Crystal	Symmetry	System	Functional	Remark	Result
wurtzite AlN with Sc on 50% of the cation sites, with the dopants filling adjacent basal planes in turn	-	stress-free, Al24Sc24N48 cell, uniform polarization reversal through the layered hexagonal structure	LDA	not checked against measurements	transition-state energy for polarization switching, relative to the initial polar state 15.8 meV per formula unit; E_reversed − E_initial (dopants fixed in place) 0.0 meV per formula unit
CH₃OH* → CH₃O* + H* on ethylbenzene-precovered Ru(0001) (1.3 molecules/nm²)	-	1.59 nm² cell, PhEt: ethylbenzene	RPBE//rev-vdW-DF2	-	activation barrier relative to the adsorbed reactant 0.73 eV; reverse barrier referenced to the products adsorbed separately 1.13 eV
NH₂/NH-terminated β-Si₃N₄(0001) with 6.0 NH₂ nm⁻² and 6.0 NH nm⁻²	-	F atom (bonded to Cl; accepting an H bond from N; one of 3 alike) of intact adsorbed ClF3, coverage 0.67 per nm²	r2SCAN+rVV10	at best metastable, as a reacted form is lower	r(F-Cl) 1.84 angstrom; d(H···A) of the H-bond accepted from N 2.19 angstrom; vertical distance above the highest heavy atom of the adsorbate-free surface 1.6 angstrom
diamond cubic silicon	Fd-3m, #227	substitutional O atom, charge 0, C2v symmetry	HSE06 at r2SCAN's lattice	-	⟨d(O–Si)⟩ (defect O, 2 neighbors, 64-site cell, 1 k-point) 1.692 angstrom
gaseous tris(tert-butyl)gallium (Ga(tBu)3)	-	Ga atom (bonded to 3 C), isolated molecule	RPBE ΔSCF on r2SCAN+rVV10 geometries	its lab check passed, but lacked some of these elements; its calibration, in a metal, may not carry over	Ga 2p3/2 photoelectron peak position on a vacuum-referenced binding-energy scale calibrated with one experimental line 1122.36 eV
Be interstitial in hydrogenated amorphous silicon carbonitride (a-SiCN:H, 39 at.% H)	-	charge +1, mean over cells' lowest sites	r2SCAN	this method missed its lab check; the glass is a bond-switching model; charge or spin leaves the guest in some cells	nearest-neighbor distance of Be 1.56 angstrom
amorphous 1:1:4 indium-gallium-zinc oxide	-	O atom (bonded to 1 Ga and 2 Zn; 3.25 Å from the defect) at an O vacancy holding one H (charge -1; as H on metal; the missing O was bonded to 1 Ga and 2 Zn; nearest metals Ga at 1.9 Å, Zn at 2.0 Å, Zn at 2.5 Å, Zn at 3.5 Å and Zn at 3.6 Å)	HSE06 on r2SCAN geometries	such values missed their lab check; a learned potential made the glass; metals trap two of the electrons, and in HSE06 such forms are almost never as stable as charge +1; includes a lasting rearrangement of the glass	¹⁷O QCC (C_Q) 5.50 MHz
amorphous SiO2 with 4.1 OH per nm²	-	reaction Mo(CO)6 → Mo(CO)5* + CO at a full inhibitor layer of (dimethylamino)trimethylsilane (bound by SiMe3(NMe2) + H* → SiC3H9* + C2H7N; 2.8 per nm²), less one molecule per cell,, 1.45 nm² cell, gas at 10 Pa	transition-state theory on HSE06-D3(BJ)//r2SCAN+rVV10	not checked against measurements; one patch of a glass that a learned potential made; the slab has a lower form; with estimated vibrations	log10(r_net / s⁻¹) per site at 150 °C, competing reactions neglected -9.4; log10(r_net / s⁻¹) per site at 250 °C, competing reactions neglected -7.6; log10(r_net / s⁻¹) per site at 350 °C, competing reactions neglected -6.3
Si-N hydrolysis in Si(OSiH₃)(NH₂)₂-NHSiH₃ (SiON cluster model, aqueous, H₃PO₄-assisted)	-	3 further explicit waters, etchant at 1 mol/L, associative path	ωB97M-V/C-PCM//B3LYP-D4	this method missed its lab check; probably overstates the barrier, as another protonated group would leave first; ωB97M-V's Si-N barriers are far below those from measured etch rates	overall free-energy barrier ΔG‡ (25 °C, largest climb from the reactants or any earlier minimum, even an off-pathway one) 96.3 kJ mol⁻¹; log10 of the pseudo-first-order Eyring rate constant per bond in s⁻¹ at 25 °C and 1 mol/L etchant -4.1
the gas-phase dissociative ionization e⁻ + GaH(AsH3) → GaH⁺ + AsH3 + 2 e⁻	-	-	PBE0-D3(BJ)//ωB97X-D3(BJ)	not checked against measurements	thermodynamic energy threshold E_thr at 0 K 8.61 eV
amorphous 10:1:1 indium-gallium-zinc oxide	-	H atom (of a hydroxyl; nearest O at 0.974 and 2.29 Å; its O has In at 2.24 Å (which has 6 O), In at 2.28 Å (6 O), In at 2.36 Å (6 O)) at interstitial H (charge +1; as a hydroxyl; nearest metals In at 2.5 Å, In at 2.6 Å, In at 2.7 Å, In at 2.9 Å and In at 3.1 Å)	r2SCAN	such values missed their lab check, which had only other elements; a learned potential made the glass; includes a lasting rearrangement of the glass	²H NMR quadrupolar coupling parameter C_Q 0.277 MHz; quadrupolar asymmetry parameter ηQ 0.03
gas-phase electron-impact dissociative ionization AsCl₂Br + e⁻ → Cl⁺ + AsClBr + 2e⁻	-	-	ωB97M-V//ωB97X-D3(BJ)	not checked against measurements	thermodynamic energy threshold E_thr at 0 K 16.10 eV
zinc-blende indium phosphide	F-43m, #216	vacancy on the In sublattice, net spin 2 μB at charge -1 and 1 μB at charge -2	HSE06 + one-dimensional multiphonon theory	the same atoms are lower as another defect; the spin is unsure; the carrier changes its orbital on the way; from an extrapolated curve; such values missed their lab check badly, and real capture can be far faster	direct multiphonon electron capture cross-section at 300 K, charge state -1 1.1e-17 cm²; direct multiphonon electron capture cross-section at 150 K, charge state -1 2.6e-18 cm²; direct multiphonon electron capture cross-section at 450 K, charge state -1 1.7e-17 cm²; electron capture coefficient Cn at 300 K by direct multiphonon capture, initial charge state -1 4.5e-10 cm³/s; Ea of the electron capture cross section around 300 K, defect initially in charge state -1 0.04 eV
the gas-phase dissociation BH(OEt)⁺ → BH⁺ + OEt	-	-	ωB97M-V//ωB97X-D3(BJ)	not checked against measurements; a structure keeps a stray imaginary mode	0 K dissociation energy 8.70 eV
amorphous gallium-zinc oxide (1:5 Ga:Zn)	-	O atom (neighbours Ga at 1.90 Å (which has 4 O), Zn at 1.96 Å (4 O), Zn at 2.04 Å (4 O), Zn at 2.05 Å (4 O); 2.46 Å from the defect) at interstitial H (charge -1; as H on metal; nearest metals Ga at 1.6 Å, Zn at 2.0 Å, Zn at 2.8 Å, Zn at 2.9 Å and Zn at 3.1 Å)	LAK ΔSCF on r2SCAN geometries	not checked against measurements; a learned potential made the glass; usually not the lowest form at this charge; includes a lasting rearrangement of the glass; without the cell's charged background, about 0.2 eV higher per unit of positive charge	O 1s XPS binding energy shift vs. the mean over O atoms in the defect-free film 0.12 eV
an isolated pair of neutral Ag and Pb atoms	-	lowest electronic state found, head-on collision, by centre-of-mass energy	scalar-relativistic MP2	not checked against measurements; lacks spin-orbit coupling, which matters here	minimum internuclear distance at a collision energy of 1 eV 2.066 angstrom; minimum internuclear distance at a collision energy of 3 eV 1.959 angstrom; minimum internuclear distance at a collision energy of 10 eV 1.769 angstrom; minimum internuclear distance at a collision energy of 30 eV 1.546 angstrom; minimum internuclear distance at a collision energy of 100 eV 1.277 angstrom
the reaction SiI2N(CH3)2* → N(CH3)2* + SiI2* on Si-terminated tetragonal MoSi2(112)	-	-	harmonic transition-state theory on RPBE//rev-vdW-DF2	-	log10(kf/s⁻¹) at 200 °C 11.8; log10(kf/s⁻¹) at 300 °C 12.0; log10(kf/s⁻¹) at 400 °C 12.2
bare tetragonal W2N(001), of the β-Mo2N type	-	reaction aniline → C6H6N* + H* (by C-H scission, on the surface's metal atoms), 1.46 nm² cell, gas at 10 Pa	transition-state theory on optB88-vdW//r2SCAN+rVV10	r2SCAN+rVV10 missed its lab check on sticking probabilities; its electronic state is in doubt; the slab has a lower form	Ea(from adsorbed state, 250 °C) in the Arrhenius rate law 0.56 eV; log10 of the forward rate constant from the adsorbed state (s⁻¹) at 250 °C 7.0; decadic logarithm of the reverse reaction rate constant, k in s⁻¹, at 250 °C 5.0; log10 of the reactive sticking probability at 250 °C 0.0
InGaZnO₄ (amorphous, low density, 4.75 g/cm³)	-	O atom (bonded to 1 In, 1 Ga and 1 Zn; 2.86 Å from the defect) at interstitial H (charge -1; as H on metal; nearest metals Ga at 1.6 Å, In at 2.2 Å, Zn at 3.5 Å, Zn at 3.8 Å and In at 4.0 Å)	LAK on r2SCAN geometries	such values missed their lab check; a learned potential made the glass; usually not the lowest form at this charge	¹⁷O QCC (C_Q) 4.53 MHz
platinum at the [1-10] tilt Σ3 (112) symmetric coincidence-site-lattice grain boundary in BCC Mo	-	one solute atom per 0.73 nm²	RPBE	the same calculation in r2SCAN missed its lab check	E_seg at the most favorable segregation site, relative to a substitutional site in bulk Mo (negative if bound) -0.58 eV
alpha-Al2O3	R-3c	S on O's site, net spin 0 μB at charge +2 and 1 μB at charge +1	DD-r2SCAN	one charge is never the lowest (negative U)	(+1/+2) defect level above the top of the valence band 2.81 eV; (+1/+2) defect level below the bottom of the conduction band 7.34 eV
third transition state in the aqueous cleavage of the Si-Si bond of SiF2-Si on an edge of a ten-atom cage cut from silicon and capped with H, as on a (100) face (a cluster model of silicon) by F⁻	-	3 further explicit waters, etchant at 1 mol/L, associative path; at this point: H transfer	ωB97M-V/SMD//B3LYP-D4	-	IAO charge on the central Si atom 1.67 e; IAO charge on the leaving Si -0.26 e
β-gallium oxide	C2/m, #12	P interstitial	r2SCAN with HSE06 band edges	a lower state may be missing; an unsure finite-size correction; the host's gap may be too narrow	(+3/+5) defect level above the top of the valence band 2.65 eV; (+3/+5) defect level below the bottom of the conduction band 1.55 eV; (+1/+3) defect level above the top of the valence band 3.14 eV; (+1/+3) defect level below the bottom of the conduction band 1.06 eV
amorphous 2:1:2 indium-gallium-zinc oxide	-	In atom (bonded to 4 O; to 5 O without the defect; 3.64 Å from the defect) at interstitial H (charge -1; as H on metal; nearest metals In at 1.8 Å, Zn at 1.8 Å, In at 3.0 Å, Zn at 3.1 Å and Zn at 3.2 Å)	r2SCAN	such values missed their lab check, which had only other elements; a learned potential made the glass; usually not the lowest form at this charge	C_Q (e²qQ/h) of ¹¹⁵In 195 MHz; quadrupolar asymmetry parameter ηQ 0.87
amorphous In-Ga-Zn oxide (In:Ga:Zn = 1:1:2)	-	O atom (bonded to 2 Ga and 1 Zn at 1.80 to 1.96 Å), defect-free, quenched sample 5	r2SCAN with semicore states	such values missed their lab check; a learned potential made the glass	¹⁷O QCC (C_Q) 5.87 MHz
zinc-blende CdS	F-43m	As on Cd's site	r2SCAN with HSE06 band edges	a charge may not be stable	(+1/+2) defect level above the top of the valence band 0.32 eV; (+1/+2) defect level below the bottom of the conduction band 1.78 eV
bimolecular gas-phase insertion step SiCl₂ + SiBr₄ → SiBr₃SiBrCl₂	-	-	transition-state theory with Eckart tunneling on ωB97M-V//ωB97X-D3(BJ)	this method missed its lab check on rates; may be far slower at low pressure	log10 of the reaction efficiency k/k_coll at 100 °C in the high-pressure limit -11.9; log10 of the reaction efficiency k/k_coll at 200 °C in the high-pressure limit -10.6; log10 of the reaction efficiency k/k_coll at 300 °C in the high-pressure limit -9.7; log10 of the reaction efficiency k/k_coll at 400 °C in the high-pressure limit -9.0
bare W(110) surface	-	butylphosphonic acid adsorbed, 1.13 nm² cell	r2SCAN+rVV10	-	adsorption energy of the intact molecule, negative when bound -2.02 eV
amorphous In-Ga-Zn oxide (In:Ga:Zn = 2:2:1)	-	O atom (bonded to 1 In and 3 Ga at 1.90 to 2.29 Å), defect-free, quenched sample 5	LAK on r2SCAN geometries	such values missed their lab check; a learned potential made the glass	¹⁷O QCC (C_Q) -1.37 MHz
AlMe2(OiPr) adsorbed on Ir(111), with a quarter layer of O in fcc hollows (2×2)	-	coverage 0.98 per nm², reacted: split into AlC4H10O (on Ir and O) and CH3 (on O), 1 Al-C bond opened	vdW-DF2	not checked against measurements; counts from the monomer, though the vapour can be largely dimers; other products may be lower	adsorption energy with surface reaction, referenced to the gas-phase molecule (exothermic negative) -2.22 eV
Cu2O	Pn-3m	Ag on Cu's site	DD-RSH-CAM	-	nearest-neighbour distance dNN of Ag (neighbour: O), charge 0 2.11 angstrom; displacement of Ag from the lattice site in charge state 0 0.00 angstrom
W-for-Ta substitution in amorphous Ta₄N	-	mean over sites	r2SCAN	not checked against measurements; a learned potential made the glass; some hops differ from the host atom's; sites were chosen for an easy hop of the host's atom	E_bind to an adjacent Ta vacancy (> 0 for attraction) -0.18 eV; ΔQ relative to Ta self-diffusion (ΔEm − Eb, vacancy mechanism, Eb > 0 for attraction) 0.68 eV